DFT results

Formula  Symmetry  Functional  Magnetic moment [μ_B/atom]
Cu4Te2SeCl  I-42m  r2SCAN+rVV10  0.00
Pd9Ni3Ti4  P6_3/mmc, no. 194  r2SCAN meta-GGA  0.00
Ni2ZrHf  Amm2, no. 38  r2SCAN meta-GGA  0.00
Ti2SnB2  P-6m2  r2SCAN meta-GGA  0.00
Mg3Sc3Na2B10  P3m1, no. 156  r2SCAN+rVV10  0.00
TlTaF6  Ia-3  r2SCAN meta-GGA  0.00
SF8  P-1, no. 2  r2SCAN+rVV10  0.00
Ni4GeO6  Pmma, no. 51  HSE06 hybrid DFT  0.00